DFT results

crystal; symmetry; system; theory; remark; result
SnGe2Si9; Cm; neutral F interstitial, 36-atom cell; HSE06 hybrid DFT; -; "theoretical largest eigenvalue gap in the neighborhood of the Fermi level 0.713 eV; theoretical gap between the highest occupied and lowest unoccupied levels 0.000 eV"
WCr; Imma, No. 74; (001) slab, thickness t = 8.5 Å; BLYP; -; density of states N(E) averaged over approximately E_F ± 0.2 eV 1.003 states/eV per atom
CoNiW2P4; P-3m1, No. 164; (10-10) slab, thickness t = 8.6 Å; r2SCAN meta-GGA; -; density of states N(E) averaged over approximately E_F ± 0.2 eV 0.487 states/eV per atom
gold; C2/m, No. 12; substitutional Pd dopant (Pd_Au) (site 2 of 2), 1 of 27 replaced; DFT-LDA; doubtful: it includes the strain energy of another functional's geometry; substitution energy -0.20 eV